{"compound": "ordered LaBr₀.₅Cl₂.₅", "space_group": "Pm", "method": "r²SCAN+rVV10", "formation energy [eV per atom]": -2.77}
{"compound": "CrPt₅As", "space_group": "P4/mmm", "method": "GGA-PBE", "formation energy [eV per atom]": -0.23}